DFT results

Within DFT (r2SCAN), Zn6Ag6Mg (Immm) is found to have a R at λ = 450 nm of 75 %, a R at λ = 550 nm of 79 %, a R at λ = 633 nm of 79 % and a R at λ = 650 nm of 79 %.

GeTe2O6 (C2/c) was studied in hybrid DFT (HSE06), where its calculated Eg^dir equals 4.89 eV, its bandgap calculated with spin–orbit coupling (SOC) equals 4.67 eV and its calculated min. direct gap (incl. SOC) equals 4.85 eV.

SrHfSiO5 (C2/c) was studied in DFT (r2SCAN), where its Pugh's ductility index (B/G) equals 2.16, its longitudinal sound velocity equals 5.87 km/s, its vt equals 3.14 km/s, its Debye-averaged speed of sound equals 3.51 km/s, its T_Debye equals 441 K and its amorphous limit of the lattice thermal conductivity equals 1.2 W m⁻¹ K⁻¹.

Within DFT (r2SCAN), PbNi2Ho2 (Cmmm) is found to have an Im ε_inter at ħω = 0.5 eV of 54, an Im ε_inter at ħω = 0.75 eV of 43, an Im ε_inter at ħω = 1 eV of 22, an Im ε_inter at ħω = 1.25 eV of 21, an Im ε_inter at ħω = 1.5 eV of 21 and an Im ε_inter at ħω = 2 eV of 16.